First-principles data

compound & space group & functional & volumetric mass density [g/cc] & ⟨d$_{NN}$⟩ [Å] & lattice parameter a [Å] & b lattice parameter [Å] & length of lattice vector c [Å] & ⟨d$_{NN}$⟩ (Sb site, 3-fold coordination) [Å] \\
\hline
orthorhombic SbB$_{5}$N$_{6}$ & Amm2, #38 & PBE+D3(BJ) & 3.429 & 1.528 & 6.613 & 8.119 & 4.688 & 2.079 \\